Calculated properties

Al4ZrC4 (P-3m1, #164) ([1-100] axis strained uniaxially by +2%) was studied in PBE, where its electronic density of states near the Fermi level (within about 0.4 eV) equals 0.120 states/eV per atom, its energy difference ΔE with respect to the unstrained lattice equals 4.209 meV per atom and its uniaxial stress (+ tensile, − compressive) equals 5.742 GPa.